First-principles data

- tetragonal BiTlCs2O4 (I-4): DFT (r2SCAN) mean atoms-in-molecules (AIM) basin volume for Cs 35.2 Å^3, mean atoms-in-molecules (AIM) basin volume for Tl 21.8 Å^3, mean atoms-in-molecules (AIM) basin volume for Bi 23.0 Å^3, mean atoms-in-molecules (AIM) basin volume for O 18.4 Å^3
- IrCuCdH6 (C2): DFT (r2SCAN) mean atoms-in-molecules (AIM) basin volume for Ir 18.0 Å^3, mean atoms-in-molecules (AIM) basin volume for Cu 13.2 Å^3, mean atoms-in-molecules (AIM) basin volume for Cd 20.6 Å^3, mean atoms-in-molecules (AIM) basin volume for H 6.5 Å^3
- monoclinic AgMg3Y (P2_1/m): DFT (r2SCAN) mean atoms-in-molecules (AIM) basin volume for Y 20.0 Å^3, mean atoms-in-molecules (AIM) basin volume for Mg 17.3 Å^3, mean atoms-in-molecules (AIM) basin volume for Ag 45.0 Å^3
- orthorhombic Ga2La2Ge (Cmcm): DFT (r2SCAN) mean atoms-in-molecules (AIM) basin volume for La 24.9 Å^3, mean atoms-in-molecules (AIM) basin volume for Ga 22.9 Å^3, mean atoms-in-molecules (AIM) basin volume for Ge 29.6 Å^3
- monoclinic Fe2Sr2P2N (C2/m): DFT (r2SCAN) mean atoms-in-molecules (AIM) basin volume for Sr 18.0 Å^3, mean atoms-in-molecules (AIM) basin volume for Fe 12.1 Å^3, mean atoms-in-molecules (AIM) basin volume for P 26.9 Å^3, mean atoms-in-molecules (AIM) basin volume for N 14.9 Å^3
- Ti6BAs2 (P-62m): DFT (r2SCAN) mean atoms-in-molecules (AIM) basin volume for Ti 11.7 Å^3, mean atoms-in-molecules (AIM) basin volume for B 16.1 Å^3, mean atoms-in-molecules (AIM) basin volume for As 23.2 Å^3
- monoclinic Ti5NaSe8 (C2/m): DFT (r2SCAN) mean atoms-in-molecules (AIM) basin volume for Na 11.9 Å^3, mean atoms-in-molecules (AIM) basin volume for Ti 10.3 Å^3, mean atoms-in-molecules (AIM) basin volume for Se 29.6 Å^3
- monoclinic V6O13 (C2/m): r2SCAN+U mean atoms-in-molecules (AIM) basin volume for V 6.9 Å^3, mean atoms-in-molecules (AIM) basin volume for O 13.3 Å^3
- Y2VMoSi2C (Cm): DFT (r2SCAN) mean atoms-in-molecules (AIM) basin volume for Y 15.0 Å^3, mean atoms-in-molecules (AIM) basin volume for V 11.5 Å^3, mean atoms-in-molecules (AIM) basin volume for Mo 18.3 Å^3, mean atoms-in-molecules (AIM) basin volume for Si 22.6 Å^3, mean atoms-in-molecules (AIM) basin volume for C 15.3 Å^3
- monoclinic Al2Ga3Y (C2/c): DFT (r2SCAN) mean atoms-in-molecules (AIM) basin volume for Y 16.7 Å^3, mean atoms-in-molecules (AIM) basin volume for Ga 20.9 Å^3, mean atoms-in-molecules (AIM) basin volume for Al 17.4 Å^3
- triclinic FeLi4SbPo2O12 (P1): DFT (r2SCAN) mean atoms-in-molecules (AIM) basin volume for Li 3.0 Å^3, mean atoms-in-molecules (AIM) basin volume for Fe 7.5 Å^3, mean atoms-in-molecules (AIM) basin volume for Sb 9.0 Å^3, mean atoms-in-molecules (AIM) basin volume for Po 12.1 Å^3, mean atoms-in-molecules (AIM) basin volume for O 13.5 Å^3
- monoclinic Ga2RhMg (P2_1/c): DFT (r2SCAN) mean atoms-in-molecules (AIM) basin volume for Mg 6.2 Å^3, mean atoms-in-molecules (AIM) basin volume for Rh 23.8 Å^3, mean atoms-in-molecules (AIM) basin volume for Ga 17.5 Å^3